Computed values

non-crystalline In–Ga–Zn oxide with [In]:[Ga]:[Zn] = 1:1:4, Ga atom (bonded to 4 O; 3.90 Å from the defect) at an O vacancy holding two H (charge +2; as one H on metal and a hydroxyl; the missing O was bonded to 1 In, 1 Ga and 2 Zn; nearest metals Ga at 1.9 Å, Zn at 2.0 Å, In at 2.6 Å, Ga at 3.3 Å and Zn at 3.5 Å); HSE06 on r2SCAN geometries (remark: such values missed their lab check; a learned potential made the glass; the structure isn't a minimum in HSE06); NQCC C_Q for Ga-71 -15.4 MHz
SiF<sub>3</sub> adsorbed on Si-terminated NbSi<sub>2</sub>(10-12) precovered with 5.2 Cl per nm², lateral cell area: 1.53 nm²; rev-vdW-DF2; total net Bader charge summed over the adsorbate atoms -0.28 e; work-function difference between the surface with and without the adsorbate 0.34 eV; ω<sub>max</sub> of the adsorbate (harmonic) 899 1/cm
InGaZnO4 [P2/m], Au on Ga's site, Ga and Zn ordered in rows, charge -1, spin 1/2, about Cs symmetry, nucleus: Zn with 5 O at 1.99 to 2.12 Å, 3.13 Å from the atom with the most spin, mean of 2 alike; PBEsol on HSE06 geometries (remark: the isotropic part lacks core polarization); isotropic hyperfine coupling constant of ⁶⁷Zn -4.32 MHz; axial hyperfine parameter b(⁶⁷Zn) (where A∥ = a + 2b) 0.10 MHz
Zr(NEtMe)4 adsorbed on hydroxylated β-Ga2O3(010), with 5.8 terminal OH and 5.8 bridging OH per nm², molecular adsorption, coverage 0.49 nm⁻²; HSE06-D3//r2SCAN+rVV10 (remark: not checked against measurements; at best metastable, as a reacted form is lower in r2SCAN+rVV10); binding energy to the surface (negative if bound) -1.62 eV
alpha-cristobalite SiO<sub>2</sub> (101) surface carrying 4.9 × 10¹⁴ single silanols/cm², band of the Si-O stretch of O bonded to Hf and Si (mixed with the Hf-O stretch of O bonded to Hf and Si; one mode per cell) at the reacting site after the step O-HfCl3* + H → O-HfCl2* + HCl (earlier: HfCl4 binds at O-H and loses Cl as HCl), A<sub>cell</sub> = 1.6 nm²; r2SCAN+rVV10 (remark: not checked against measurements; the product may have lower forms); integrated IR absorption intensity per cell, polarised along the surface normal 240 km/mol
non-crystalline Ga-Zn oxide of metal composition Ga:Zn = 1:2, O atom (of a hydroxyl; neighbours Ga at 1.92 Å (which has 4 O), Zn at 2.01 Å (4 O), Zn at 2.28 Å (5 O); H at 1.025 Å; 1.02 Å from the defect) at interstitial H (charge +1; as a hydroxyl; nearest metals Ga at 2.2 Å, Ga at 2.4 Å, Zn at 2.5 Å, Zn at 2.7 Å and Zn at 2.9 Å); r2SCAN with a full core hole (remark: such values missed their lab check; a learned potential made the glass); O K-edge XAS onset shift vs. the same atom in the defect-free structure 1.59 eV; shift in the center of gravity of the O K-edge absorption relative to the same atom without the defect 0.69 eV
a single In adatom on Al(100); DFT-PBEsol (remark: the same calculation in r2SCAN+rVV10 missed its lab check on barriers); minimum activation energy for surface diffusion by hopping 0.304 eV; adatom–surface atom exchange barrier, E<sub>ex</sub> 0.450 eV
tetragonal rutile SnO<sub>2</sub>, substitutional scandium impurity at the tin site, overall spin moment 1 μB when the defect charge is 0, 0 μB when it is -1; DFT-r2SCAN (remark: depends on the cell's size; such values missed their lab check); photoluminescence linewidth at 0 K for recombination of a conduction-band electron with the defect in charge state 0 0.36 eV